Computed values

| Formula | Symmetry | Case | Functional | Remark | Result |
|---|---|---|---|---|---|
| CoPdGe4 | R-3m | - | PET-OMat-S (machine-learned potential) | doubtful: it relaxed to a cell whose proportions differ from the given one's by over 8% | lowest optical phonon at the zone centre (negative if imaginary) 64.60 cm⁻¹ |
| TiHf₂Ga | P4/mmm, tetragonal | with the lattice vectors of TiNb₂Ga | vdW-DF-cx | doubtful | mean Fermi velocity 2.305 10⁵ m/s |
| RuIr₇ | Fm-3m, cubic | - | PET-OMAD-S (machine-learned potential) | - | bulk modulus 383 GPa |
| MgZn₅S₄Se₂ | P3m1, trigonal | (0001)-plane biaxial strain: -2% | r²SCAN | - | lattice constant a 3.820 Å; lattice constant c 19.48 Å; density 4.299 g/cm³; mean distance to the nearest neighbour 2.356 Å; shortest distance from Se to its first shell of neighbours 2.399 Å; longest distance from Se to its first shell of neighbours 2.466 Å |
| β1-Cu₃Al | Fm-3m, cubic | uniaxial strain ε = +1% along [001] | mBEEF | - | density of states within about 0.2 eV of the Fermi level 0.254 states/eV per atom; mean Fermi velocity 12.33 10⁵ m/s |
| CdGa₄P₄Se | R3m, rhombohedral | - | PET-OMAD-S (machine-learned potential) | - | shear modulus (Hill average) 38.54 GPa; Young's modulus (Hill average) 98.10 GPa; elastic constant C11 128.4 GPa; elastic constant C12 45.84 GPa; elastic constant C13 37.02 GPa; elastic constant C33 151.1 GPa |
| TaNbBi₂O₁₀ | Amm2, orthorhombic | - | DFT-LDA | - | formation energy -1.87 eV/atom |
| BaCd₂CuO₄ | Amm2, orthorhombic | - | MACE-MPA-0 (machine-learned potential) | - | formation energy -1.28 eV/atom |
| TaW₅ | Cmmm, orthorhombic | uniaxial strain ε = -3.6% along [001] | HISS | - | density of states within about 0.2 eV of the Fermi level 0.219 states/eV per atom; energy relative to the unstrained cell 27.36 meV/atom; uniaxial stress, positive in tension -15.04 GPa |
| chalcopyrite MgSiP₂ | - | under 1.5 GPa pressure | PET-OMAD-S (machine-learned potential) | - | mean lattice thermal conductivity at 300 K 14.14 W/(m K); lattice thermal conductivity across the c axis at 300 K 14.71 W/(m K); lattice thermal conductivity along the c axis at 300 K 12.98 W/(m K); mean lattice thermal conductivity at 300 K with a single isotope of each element 14.39 W/(m K) |
| W2S3Se | Imm2 | - | HSE | - | volume 18.9 Å³/atom |
| GaAl₃As₃Bi | Pmm2, orthorhombic | - | M11 | - | computed smallest direct gap 5.309 eV |
| GeC | R-3m, rhombohedral | +3% (10-10) biaxial strain, out-of-plane dimension fixed | GGA-PBEsol | - | energy relative to the unstrained cell 26.90 meV/atom; mean in-plane stress, positive in tension 11.13 GPa |
| ordered RbI₀.₅Cl₀.₅ | Amm2, orthorhombic | - | r2SCAN+rVV10 | - | hole mass (harmonic mean over directions) 1.786 m_e; energy of mixing from RbI and RbCl in the P63/mmc structure 23.08 meV/atom |
| Sc₂ZnIn | Fm-3m, cubic | with the lattice vectors of Sc₂ZnAl | SOGGA | - | density of states within about 0.2 eV of the Fermi level 0.764 states/eV per atom; mean Fermi velocity 2.592 10⁵ m/s |
| ZrMo2SiC4 | P3m1 | -1% biaxial strain in the (10-10) plane | TPSS | - | density of states within about 0.2 eV of the Fermi level 0.337 states/eV per atom |